orthorhombic AgNa2Sb (Cmcm), germanium substituting for antimony (GeSb), 25% Ge substitution by DFT-PBE (remark: doubtful) -> net spin moment of the cell 0.411 μB, largest spin moment on one atom 0.073 μB
YScInN3 (I4mm), (110) surface, 9.5 Å film by DFT-PBE -> ionization energy 3.7 eV
monoclinic Bi3SbSe3Te3 (Cm), nanosheet, 2-layer by GLLB-SC -> theoretical smallest direct gap 1.013 eV
rhombohedral ordered Mg0.5Zn0.5O (R-3m), neutral missing zinc atom (VZn), 28-atom supercell under -1.5% (0001) biaxial strain ({111} of the parent cubic lattice) by DFT-PBEsol -> mean outward shift of the defect site's first shell of neighbours 0.125 Å, largest shift of a host atom 0.130 Å
ZrTi2N3 (P-3m1), (10-10) surface, 5.3 Å film by DFT-PBEsol -> density of states within about 0.2 eV of the Fermi level 0.552 states/eV per atom
rocksalt KCl (Fm-3m), (001) slab, film thickness 12.5 Å by PBE+D3(BJ) -> ionization energy 6.2 eV; vs experiment: KCl (Fm-3m): ionisation energy 8.72 eV (photoelectric threshold)
HfTiSi2, (100) film, about 7 Å thick (on the ordered crystal's own axes), with W for the outermost Ti by MS2 -> work function 4.1 eV
cubic double perovskite TaAlSr2O6, neutral aluminum antisite on the tantalum site (AlTa), 40-atom host supercell by DFT-PBEsol (remark: doubtful: the moment doesn't fit the electron count, so bands are partly filled on this k-mesh) -> net spin moment of the cell 1.332 μB, largest spin moment on one atom 0.118 μB
ScAlGa2O6 (R3) by B3LYP -> theoretical band gap 5.9 eV
hexagonal SnC (P63mc), neutral missing carbon atom (VC) (site 2 of 2), 32-atom supercell at +0.8% equibiaxial strain parallel to (0001), C-rich growth conditions by PET-OMat-S (machine-learned potential) -> defect formation energy 0.2 eV
tetragonal gamma-AlLiO2 by rSCAN -> theoretical smallest direct gap 5.464 eV
tetragonal ordered InP0.2As0.8 (I-4m2), (100) slab, film thickness 8.6 Å by DFT-r2SCAN -> mean distance to the nearest neighbour 2.599 Å, distance between the film's outermost nuclei 7.089 Å, shortest distance between two atoms 2.526 Å
hexagonal TiWSi2 (P-6m2) by DFT-PBEsol -> density of states within about 0.4 eV of the Fermi level 0.487 states/eV per atom
cubic AlNiCoRu (F-43m), neutral nickel antisite on the cobalt site (NiCo), 32-atom host supercell by DFT-PBEsol -> density of states within about 0.4 eV of the Fermi level 1.173 states/eV per atom, spin polarisation near the Fermi level -15.64 %, net spin moment of the cell 15.33 μB, largest spin moment on one atom 1.015 μB
monoclinic ordered Cd0.75Hg0.25Te0.75S0.25 (Cm) by DFT-PBEsol -> mean distance from Te to its 4 nearest neighbours 2.799 Å, mean distance from S to its 4 nearest neighbours 2.598 Å
monoclinic ordered NiGe0.5Si0.5 (P21/m), (001) slab, film thickness 5.7 Å by DFT (LDA) (remark: doubtful: it includes the strain energy of another functional's geometry) -> surface energy 1.8 J/m2
monoclinic Ge2BiSbTe5 (Cm) by DFT-PBE (remark: doubtful: the gap is so narrow that the bands may be crossed or inverted) -> theoretical band gap 0.1 eV
rhombohedral ordered LiTa0.5Nb0.5O3 (R3), mercury substituting for lithium (HgLi) (site 1 of 2), substitution level 1/8 by DFT-PBE -> lattice constant a 5.292 Å, lattice constant c 13.95 Å, mean distance from the doped site to its 6 nearest neighbours 2.516 Å, change in volume per atom 3.951 %
CsMn2P2 (I4/mmm), (101) surface, 3.6 Å film by DFT-PBEsol -> largest spin moment on one atom 2.896 μB
trigonal VTa2C3 (P-3m1), neutral missing carbon atom (Va_C) (next to 3 Ta and 3 V), 24-atom supercell, referenced to the pure elements by SevenNet-l3i5 (machine-learned potential) -> defect formation energy 0.4 eV
rhombohedral SnPbSTe (R3m), (11-20) slab, film thickness 8.6 Å by DFT-PBE -> ionization energy 4.4 eV
Ba2FeTaO6 (P4/mmm), H substituting for O (next to 2 Fe), 16.7% H by DFT-HSE06 (remark: doubtful) -> net spin moment of the cell 3.875 μB, largest spin moment on one atom 3.546 μB
cubic ZrBaO3 by DFT-PBE -> lattice constant a 4.231 Å; vs experiment: a = 4.19 Å
orthorhombic ordered Sc0.4In0.4Al0.2N (Imm2) by DFT-PBEsol -> energy of formation -0.9 eV/atom